| crystal | symmetry | system | functional | remark | result |
|---|---|---|---|---|---|
| a shorted capacitor of polar (Pca21) Hf0.5Zr0.5O2 (001) on Ti-ended TiN(111) and under Mo(110) | - | 8 cation planes thick, ordered alloy, rock-salt TiN and bcc Mo strained to fit the film, abrupt single-domain model, polarization counted from cubic fluorite, polarized away from the top interface, planes counted from the interface that the polarization points away from | r2SCAN+rVV10 | not checked against measurements; the film became distorted at an interface | cation ⟨q_Bader⟩ in cation layer 7 2.54 e; cation ⟨q_Bader⟩ in cation layer 8 1.97 e |
| wurtzite AlN | - | complex of a B dopant on an Al site and a Si dopant on an Al site, charge -1, C1 symmetry, local vibrational mode: the highest of 4, mainly a stretch of N-Si | r²SCAN | - | Δω_harm (²⁸Si→³⁰Si at defect Si) -6.8 cm^-1; harmonic ¹⁴N → ¹⁵N isotope shift for an N atom 1.69 Å from the defect Si atom -22.2 cm^-1 |
| V_C near the interface of SiO₂ on the polar faces of 4H-SiC, model 3 | - | 5.8 Å inside 4H-SiC from interface 2, where its C face (0001̄) meets SiO₂, site bonded to 4 Si | HSE06 | one site in one model | net magnetic moment (spin only) in charge state -1 1 μ_B; nearest Si–Si spacing across the vacancy for q = -1 2.48 Å; largest atomic Hirshfeld spin population, on Si, charge state -1 0.20 μ_B |
| NH₂/NH-terminated β-Si₃N₄(0001) (6.0 NH₂ nm⁻², 6.0 NH nm⁻²) | - | band of the antisymmetric N-H stretch of weakly hydrogen-bonded NH2 bonded to Si (3 modes per cell) at the reacting site before the step N-H* + SiPh(OMe)3 → N-SiPh(OMe)2* + MeOH, A_cell = 1.5 nm² | PBEsol | not checked against measurements; rough, from few k-points | in-plane IR intensity per cell (x + y) 110 km/mol |
| sapphire (Al₂O₃) | - | complex of a Ga dopant on an Al site and a missing O atom, charge +1, spin 1/2, about C1 symmetry, nucleus: Al with 5 O at 1.83 to 1.94 Å, 3.3 Å from the atom with the most spin | HSE06 | this charge is never the stable one | ²⁷Al quadrupolar coupling constant 8.42 MHz; quadrupolar asymmetry parameter ηQ 0.25; spin density integrated over the atom's Voronoi cell 0.149 electrons; integrated s spin density inside the atomic PAW sphere 0.008 electrons; spin-up minus spin-down p occupation in the atom's PAW sphere 0.017 electrons; integrated d spin density inside the atomic PAW sphere 0.008 electrons |
| reaction Si2H6* → 2 SiH3* on Co/Si-terminated CoSi(100) precovered with 1.9 (Cp) per nm² | - | lateral cell area: 1.56 nm² | r2SCAN+rVV10//rev-vdW-DF2 | the same calculation in rev-vdW-DF2 missed its lab check on clean surfaces' barriers; it may split as it lands; the slab's lower magnetic state isn't used | intrinsic activation energy of the surface step, from the adsorbed reactant 0.61 eV |
| bare Ru(0001) | - | C atom (bonded to O and 3 C; one of 4 alike) of intact adsorbed Hf(OtBu)4, coverage 0.63 per nm² | RPBE ΔSCF on r2SCAN+rVV10 geometries | its lab check passed, but had no case like this | C 1s core-level binding energy (CLBE, Fermi-level reference, aligned to one measured peak) 286.45 eV |
| single Ru atom adsorbed on the H-passivated Si(100)-2×1 surface with one H per dimer atom | - | - | PBEsol | the same calculation in r2SCAN+rVV10 missed its lab check on metal adatoms; the adatom is metastable, as it's lower once it enters or rearranges the surface; it lies within the top layers, so is no ordinary adatom; functionals disagree on its spin | adatom adsorption energy E_ads (gas-phase atom as zero, negative if bound) -5.867 eV |
| the reaction Al(C2H5)3* → Al(C2H5)2* + C2H5* on Al-terminated γ-TiAl(110) precovered with 3.7 N(CH3)2 per nm² | - | 1.37 nm² cell | r2SCAN+rVV10//rev-vdW-DF2 | the same calculation in rev-vdW-DF2 missed its lab check on clean surfaces' barriers; it may split as it lands; the barrier may be far too high, as the path may not begin at the reactant's lowest pose; the layer rearranges into a higher form than its reference, and a lower one may exist; getting through the layer probably has a higher barrier; the slab's lower magnetic state isn't used | intrinsic activation energy of the surface step, from the adsorbed reactant 0.71 eV |
| MoO₂Cl₂* dissociation to MoOCl₂* + O* over Si-precovered, Si-terminated Mo₃Si(110) (8.9 adatoms/nm²) | - | lateral cell area: 1.35 nm² | r2SCAN+rVV10//rev-vdW-DF2 | the same calculation in rev-vdW-DF2 missed its lab check on clean surfaces' barriers | Ea,app (from the gas-phase reactant) -2.45 eV; transition-state energy relative to that on the clean surface, both referenced to the gas phase 0.02 eV |
| surface reaction Co(CH₂CHCH₂)(CO)₃* + H* ⟶ Co(CO)₃* + CH₃CHCH₂* on the Co/Si-terminated CoSi₂(110) slab | - | - | r2SCAN+rVV10//rev-vdW-DF2 | this method puts whole depositions too far uphill; an adsorbed state has a lower form, perhaps behind a barrier | surface reaction energy ΔE, each adsorbate in its own cell -3.23 eV |
| β-Ga₂O₃ | - | complex of a S dopant on an O site and a S dopant on an O site, charge +1, spin 1/2, on the O site with 3 Ga at a mean 1.91 Å and the O site with 3 Ga at a mean 1.91 Å, about Ci symmetry, nucleus: S with 3 Ga at 2.22 to 2.36 Å and 1 S at 2.44 Å, part of the defect and with the most spin, mean of 2 alike | r2SCAN on HSE06 geometries | this charge is never the stable one; the isotropic part lacks core polarization | isotropic ³³S hyperfine constant 126 MHz; anisotropic ³³S hyperfine parameter b (A∥ = a + 2b) 36.4 MHz |
| Cl loss from adsorbed Al(CH₃)₂Cl to give Al(CH₃)₂* and Cl* on the Al/Rh termination of RhAl(110) after preadsorption of 7.9 CH₃/nm² | - | lateral cell area: 1.01 nm² | optB88-vdW//rev-vdW-DF2 | the same calculation in rev-vdW-DF2 missed its lab check on clean surfaces' barriers; the saddle has no imaginary mode on a rigid slab; the layer rearranges into a higher form than its reference, and a lower one may exist | intrinsic activation energy of the surface step, from the adsorbed reactant 2.31 eV; Ea,app (from the gas-phase reactant) 1.60 eV |
| tetragonal SrTiO₃ | - | Co dopant on a Ti site, charge +1, spin 1, about C1 symmetry, nucleus: Ti with 6 O at 1.84 to 2.11 Å, 3.96 Å from the atom with the most spin | PBEsol on HSE06 geometries | hardly checked against measurements for such a metal; a lower, rearranged state exists; some of the distortion may be the host's own | isotropic hyperfine parameter a for ⁴⁷Ti 0.00 MHz; A_dip(⁴⁷Ti) (A∥ = A_iso + 2A_dip) 0.11 MHz |
| BeSe | F4̄3m, No. 216 | under [100] uniaxial tensile stress | r²SCAN | - | length of the most stretched Be–Se bond at 27.5% tensile strain 2.409 Å |
| amorphous In-Ga mixed oxide with a molar In-to-Ga ratio of 2:1 | - | In atom (bonded to 6 O; 3.82 Å from the defect) at an O vacancy holding two H (charge +2; as one H on metal and a hydroxyl; the missing O was bonded to 2 In and 2 Ga; nearest metals Ga at 1.8 Å, Ga at 1.9 Å, In at 2.7 Å, In at 3.2 Å and Ga at 3.5 Å) | HSE06 on r2SCAN geometries | such values missed their lab check, which had only other elements; a learned potential made the glass; includes a lasting rearrangement of the glass; the sign means little, as η is near 1 | indium-115 quadrupolar coupling C_Q -160 MHz |
| amorphous In-Ga-Zn-O (In:Ga:Zn = 10:1:1) | - | O atom (bonded to 2 In and 1 Zn; 3.07 Å from the defect) at interstitial H (charge -1; as H on metal; nearest metals In at 1.9 Å, In at 2.2 Å, Ga at 2.9 Å, Zn at 2.9 Å and In at 3.1 Å) | HSE06 on r2SCAN geometries | such values missed their lab check; a learned potential made the glass; usually not the lowest form at this charge | C_Q(¹⁷O) 4.58 MHz |
| zinc-blende BP | F-43m | K on B's site | DD-RSH-CAM | not converged with the cell's size | zero-phonon line energy E_ZPL for capture of an electron by the defect with charge +1 1.13 eV |
| zinc-blende AlSb | - | K dopant on an Al site | DD-RSH-CAM | - | shortest K–Sb separation, defect charge 0 3.13 Å; Δr(K) from the lattice site, q = 0 1.46 Å; shortest K–Sb separation, defect charge -1 3.04 Å; Δr(K) from the lattice site, q = -1 1.37 Å; shortest K–Sb separation, defect charge -2 3.01 Å; Δr(K) from the lattice site, q = -2 1.22 Å |
| amorphous In-Zn mixed oxide with a molar In-to-Zn ratio of 5:1 | - | Zn atom (bonded to 4 O; 3.84 Å from the defect) at an O vacancy holding one H (charge +1; as H on metal; the missing O was bonded to 3 In and 1 Zn; nearest metals In at 2.1 Å, In at 2.2 Å, In at 2.6 Å, Zn at 3.3 Å and In at 3.4 Å) | r²SCAN | such values missed their lab check; a learned potential made the glass | C_Q (e²qQ/h) of ⁶⁷Zn 24.7 MHz; ηQ 0.72 |
| amorphous In-Ga oxide (In:Ga = 3:1) | - | O atom (neighbours In at 2.03 Å (which has 6 O), In at 2.09 Å (5 O), In at 2.16 Å (6 O)), defect-free, quenched sample 7 | r2SCAN ΔSCF | not checked against measurements; a learned potential made the glass | core-electron binding energy shift ΔCEBE of O 1s from the O mean in the defect-free film -0.08 eV |
| atomic H adsorbed on Si-terminated IrSi(011) (axes b < a < c) precovered with 8.9 I per nm² | - | lateral cell area: 1.57 nm² | optB88-vdW//rev-vdW-DF2 | the same calculation in rev-vdW-DF2 missed its lab check on clean surfaces | formation energy relative to H₂(g) -0.39 eV; adsorption energy relative to that on the clean surface (positive = destabilized) -0.10 eV |
| layered hexagonal (held flat) AlN with Mg on 12.5% of the cation sites and Zr on 12.5% of the cation sites, with the dopants filling adjacent basal planes in turn | - | σ = 0, Al₃₆Mg₆Zr₆N₄₈ supercell | r2SCAN+rVV10 | not checked against measurements | lattice parameter a 3.415 Å; c 4.210 Å |
| an As vacancy near the interface of pseudomorphic Al0.25Ga0.75As on GaAs(001) | - | 9.2 Å into the GaAs from interface 1, at a site bonded to 4 Ga | HSE06 | one site in one model | net magnetic moment (spin only) in charge state +1 0.00 μ_B; nearest Ga–Ga spacing across the vacancy for q = +1 2.95 Å |
| the aqueous cleavage of the Mo-N bond of MoO2(OH)-NHMoO2OH (a cluster model of the oxidised surface of a nitride of Mo) by H3PO4 | - | 3 further explicit waters, etchant at 1 mol/L, a path on which the metal first binds the new group | r2SCAN-D4/SMD//B3LYP-D4 | this method missed its lab check; includes the metal's uptake of water; the metal may hold too few waters; forms with a further bridge, which can be much lower, were left out | ΔGRC relative to isolated reactants (T = 25 °C) -16.8 kJ/mol; ΔG of TS1 for Mo-O bond formation at 25 °C with respect to the separate reactants -8.6 kJ/mol; Gibbs energy change at 25 °C from the separated reactants to the first intermediate (bond uncleaved, metal bearing a new group other than water) -20.6 kJ/mol; second-intermediate free energy referenced to the free reactants (bond not yet broken, entering group other than water bonded to the metal, 25 °C) -50.2 kJ/mol; Gibbs free energy of the product complex relative to the separated reactants at 25 °C -83.0 kJ/mol |
| the gas-phase addition Mo((CH3)3CN)2Cl2 + NH3 → Mo((CH3)3CNH)((CH3)3CN)(NH2)Cl2 | - | - | transition-state theory with Eckart tunneling on ωB97M-V//ωB97X-D3(BJ) | not checked against measurements; may be far slower at low pressure | log10 of the bimolecular rate constant in cm³/(molecule·s) at 100 °C (high-pressure limit) -25.3; log10 of the bimolecular rate constant in cm³/(molecule·s) at 200 °C (high-pressure limit) -23.1; log10 of the bimolecular rate constant in cm³/(molecule·s) at 300 °C (high-pressure limit) -21.5; log10 of the bimolecular rate constant in cm³/(molecule·s) at 400 °C (high-pressure limit) -20.4 |
| baddeleyite-type HfO₂ | - | complex of a Lu dopant on a Hf site and a Ta dopant on a Hf site, energetically preferred configuration in each charge state | HSE06 | the supercell may bias an open shell's anisotropy; not checked against measurements | lowest of the three principal elastic dipole components, charge -1, Fermi level pinned to the VBM (positive = lattice dilation) 1.9 eV; P2 (principal elastic dipole components ordered P1 ≤ P2 ≤ P3, positive = expansive), q = -1, EF = E_VBM 3.2 eV; maximum principal elastic dipole, charge -1, EF − E_VBM = 0 (positive for expansion) 7.4 eV |
| monoclinic (P21/c) Hf0.25Zr0.75O2 with Al on 12.5% of the cation sites and compensating vacancies on 3.12% of the O sites | - | stress-free, one quasi-random Zr21Hf7Al4O62 cell | r2SCAN+rVV10 | - | effective coordination number of O 3.3; mean O bond length 2.094 Å |
| H interstitial near the amorphous Al₂O₃/amorphous Si₃N₄ interface | - | z = 3.8 Å into a-Si₃N₄ (z = 0 at interface 2), nearest bonded atoms 1 N at q = +1 and 1 Si at q = -1 | HSE06 | one site in one model; not converged with the cell's size; its depth differs with its charge; this method missed its lab check; includes rebonding | mass-weighted atomic displacement on charge capture or emission, ΔQ (+1/-1) 9.0 amu^½ Å |
| N_O point defect close to the interface of amorphous HfO₂ on amorphous InGaZn₄O₇ | - | 1.7 Å deep in the a-HfO₂ layer measured from interface 2, bonded to 3 Hf | HSE06 | one site in one model; one charge is only metastable; includes a wider rearrangement of the stack; not converged with the cell's size; this method missed its lab check; includes rebonding | vertical transition level relative to the a-InGaZn₄O₇ valence band maximum, q = +3 → +4 0.16 eV; ionic relaxation energy in charge state +4 after a vertical transition from charge state +3 3.03 eV; mass-weighted atomic displacement on charge capture or emission, ΔQ (+4/+3) 22.8 amu^½ Å |
| cubic La₂O₃ | - | W interstitial, μi = μi(pure element) for every species | HSE06 | a lower state may be missing; an unsure finite-size correction; a hybrid suits this metal reservoir poorly; not checked against measurements | energy of formation for net charge +6 with the electron chemical potential at the VBM -11.99 eV |
| CdTe | F4̄3m, No. 216 | Na_i at the 30° Cd-core Shockley partial, Burgers vector 1/6⟨112⟩, line along ⟨110⟩, glide plane (111), core structure: glide set, unreconstructed, one defect per 18.5 Å of line | r²SCAN | - | nearest-neighbor distance of Na at the dislocation core, charge state +1 3.09 Å; q_Löwdin(Na) at the dislocation core, defect charge q = +1 0.59 e; distance from the dislocation core center to the most stable site, q = +1 5.7 Å; excess Voronoi volume of its most stable site in the clean dislocation core, for charge state +1 2.0 % |